DFT-HSE06 predicts that NiOsAl4B4 (P4/m) (remark: doubtful: it includes the strain energy of another functional's geometry) has a ΔE_mix vs. P4/mbm NiAl2B2 and P4/mbm OsAl2B2 of -1.715 meV per atom.